With PBE+D3(BJ), we obtain for a 2D slab of Bi4SeTe5 (remark: doubtful: the k-points may have missed a band edge, or a crossing of bands) a VBM depth below vacuum of 5.35 eV.
With DFT (PBEsol), we obtain for a 2D slab of Sc6SSe4Te4 (remark: doubtful) a VBM depth below vacuum of 5.30 eV.
With HSE06@PBE, we obtain for a 2D slab of Sb2AsPO8 (remark: doubtful) a VBM depth below vacuum of 7.38 eV.
With DFT (PBE), we obtain for a 2D slab of WMoS4 a VBM depth below vacuum of 5.81 eV.
Calculations on a 2D slab of cadmium selenide with hybrid DFT (HSE06) (remark: doubtful) yield a VBM depth below vacuum of 6.57 eV.
With DFT (PBE), we obtain for a sheet of SbVC2 (remark: doubtful) a VBM depth below vacuum of 5.84 eV.
Calculations on a 2D slab of BiSbSeTe2 (biaxial strain ε_∥ = +2%) with rVV10 (remark: doubtful) yield a VBM depth below vacuum of 5.55 eV.
Calculations on a 2D slab of Bi2Sb4Se6Te3 with PBE0@PBE yield a VBM depth below vacuum of 6.11 eV.
With DFT (PBEsol), we obtain for a 2D slab of bismuth telluride a VBM depth below vacuum of 5.40 eV.
With DFT (PBEsol), we obtain for a 2D slab of Ga2In2Se3Te (biaxial strain ε_∥ = +1.5%) (remark: doubtful) a VBM depth below vacuum of 5.42 eV.
With HSEsol, we obtain for a 2D slab of Mo2SSe3 (uniaxial ΔL/L_0 = -1% along the in-plane direction orthogonal to a shortest lattice vector) (remark: doubtful) a VBM depth below vacuum of 5.75 eV.
With DFT (PBEsol), we obtain for a 2D slab of GaFeO2Cl2 (remark: doubtful) a VBM depth below vacuum of 6.65 eV.
Calculations on a sheet of HfSe2 (on the lattice of HfS2) with hybrid DFT (HSE06) yield a VBM depth below vacuum of 5.54 eV.
With DFT (PBEsol), we obtain for a 2D slab of ScGe2SbS5 (biaxial strain ε_∥ = +2%) (remark: doubtful) a VBM depth below vacuum of 6.65 eV.
Calculations on a 2D slab of PbSb2Se2Te2 with DFT (r2SCAN) (remark: doubtful) yield a VBM depth below vacuum of 5.69 eV.
With SCAN, we obtain for a 2D slab of Sb2Se2Te (biaxial strain ε_∥ = +1.5%) (remark: doubtful) a VBM depth below vacuum of 5.28 eV.
Calculations on a 2D slab of Ga2In2S3Te with hybrid DFT (HSE06) yield a VBM depth below vacuum of 6.03 eV.
With DFT (PBEsol), we obtain for a sheet of HfSn2S5Se (remark: doubtful) a VBM depth below vacuum of 6.30 eV.
Calculations on a 2D slab of La2GeBr2 (biaxial strain ε_∥ = +1.6%) with DFT (LDA) yield a VBM depth below vacuum of 4.83 eV.
With DFT (LDA), we obtain for a sheet of SnO (+4% biaxial strain in its plane) a VBM depth below vacuum of 5.45 eV.
Calculations on a 2D slab of antimony telluride with DFT (r2SCAN) yield a VBM depth below vacuum of 5.11 eV.
With DFT (PBEsol), we obtain for a 2D slab of MoW2O6 a VBM depth below vacuum of 6.44 eV.
Calculations on a 2D slab of ZrHfS4 (biaxial strain ε_∥ = +6%) with PBE0@PBE yield a VBM depth below vacuum of 7.59 eV.
Calculations on a 2D slab of tungsten disulfide with LAK yield a VBM depth below vacuum of 5.87 eV.
Calculations on a 2D slab of cadmium iodide with DFT (r2SCAN) yield a VBM depth below vacuum of 6.70 eV.
With DFT (PBEsol), we obtain for a 2D slab of indium monosulfide (+4.5% uniaxial strain along the shortest lattice vector, other dimensions fixed) a VBM depth below vacuum of 6.24 eV.
Calculations on a 2D slab of Bi2SeTe2 with HSEsol (remark: doubtful) yield a VBM depth below vacuum of 5.89 eV.
Calculations on a 2D slab of AlGaTe2 (biaxial strain ε_∥ = -1.6%) with PBE+D3(BJ) (remark: doubtful) yield a VBM depth below vacuum of 5.22 eV.
With DFT (PBEsol), we obtain for a 2D slab of chromium oxybromide (biaxial strain ε_∥ = +3%) a VBM depth below vacuum of 5.41 eV.
With WC, we obtain for a 2D slab of arsenic triiodide (biaxial strain ε_∥ = +0.5%) a VBM depth below vacuum of 6.16 eV.
Calculations on a 2D slab of MoWSe3Te with hybrid DFT (HSE06) (remark: doubtful) yield a VBM depth below vacuum of 5.69 eV.
With DFT (PBEsol), we obtain for a sheet of Si4N4Cl3Br (remark: doubtful) a VBM depth below vacuum of 6.37 eV.